Q: What does PBE+D3(BJ) give for HfZrS₂Se₂ (P3m1, No. 156)?
A: The theoretical smallest direct gap is 1.194 eV.

Task: estimate the DFT (PBEsol) result for TaNb3As2P2 (Pmm2) (-3.6% biaxial strain in the (001) plane).
Answer: elastic strain energy 50.34 meV per atom and avg. in-plane stress (+ = tension) -13.65 GPa

Task: estimate the DFT (PBEsol) result for the cobalt nickel carbide Co₃NiC₂ (Pm, No. 6) (-1.2% (001) biaxial strain).
Answer: longest Ni–X distance (X = first-shell neighbor) 1.916 angstrom and lattice strain perpendicular to the (001) planes 1.488 %

Q: What does EAM (force field) give for W12Pt2AgAl (P2/m)?
A: The G_Hill is 129.6 GPa, the E_VRH is 338.8 GPa, the polycrystalline Poisson's ratio ν (Hill average) is 0.307, the polycrystalline longitudinal sound velocity is 5.245 km/s, the vt (polycrystal) is 2.765 km/s and the Debye temperature from elastic wave velocities is 359.9 K.

Q: What does DFT (PBEsol) give for the titanium molybdenum nitride TiMoN₂ (P6̄m2, No. 187)?
A: The lattice constant a is 2.839 angstrom, the c-axis lattice parameter is 5.529 angstrom, the density ρ is 7.391 g/cm3, the avg. NN distance rNN is 2.135 angstrom, the minimum first-shell distance around Ti is 2.163 angstrom and the longest Ti–X distance (X = first-shell neighbor) is 2.163 angstrom.

Q: What does DFT (PBE) give for the indium aluminum oxide InAlO₃ (P6₃/mmc, No. 194) (9 GPa)?
A: The lattice constant a is 3.237 angstrom, the c-axis lattice parameter is 11.86 angstrom, the density ρ is 5.859 g/cm3, the avg. NN distance rNN is 1.928 angstrom, the minimum first-shell distance around In is 2.166 angstrom and the longest In–X distance (X = first-shell neighbor) is 2.166 angstrom.

Q: What does DFT (PBE) give for ordered PbSe₀.₂₅S₀.₇₅ (Pm3̄m, No. 221) (-1.2% (001) biaxial strain)?
A: The density ρ is 7.637 g/cm3, the avg. NN distance rNN is 2.996 angstrom, the minimum first-shell distance around Se is 2.996 angstrom, the longest Se–X distance (X = first-shell neighbor) is 3.040 angstrom and the lattice strain perpendicular to the (001) planes is 0.259 %.

Task: estimate the PET-OMat-S (machine-learned potential) result for Al₄C₂Ge (R3m, No. 160) (8 GPa).
Answer: average volume per atom 13 Å^3/atom

Q: What does HSE06@PBE give for ordered InSe₀.₇₅S₀.₂₅ (P3m1, No. 156)?
A: The theoretical smallest direct gap is 1.024 eV.

Q: What does DFT (PBE) give for the magnesium nickel oxide MgNiO₂ (R3̄m, No. 166)?
A: The lattice constant a is 3.014 angstrom, the c-axis lattice parameter is 14.43 angstrom, the density ρ is 5.046 g/cm3 and the avg. NN distance rNN is 2.112 angstrom.

Q: What does r2SCAN meta-GGA give for the vanadium tantalum germanide VTaGe₄ (Pmc2₁, No. 26) (uniaxially strained by -1% along [001])?
A: The theoretical energy band gap is 0.0 eV.

Task: estimate the DFT-LDA result for ordered Al₀.₂₅In₀.₇₅N (P4̄3m, No. 215) (remark: doubtful).
Answer: harmonic mean of the directional hole effective masses 0.941 mₑ